Computed values

Q: What does hybrid DFT (HSE06) give for triclinic In5 Sb3 Sn1 Te1 (P1)?
A: The calculated E_gap is 0.30 eV.

Q: What does DFT (r2SCAN) give for monoclinic La3 Pd1 Rh1 (P2₁/c)?
A: The calculated E_gap is 0.00 eV.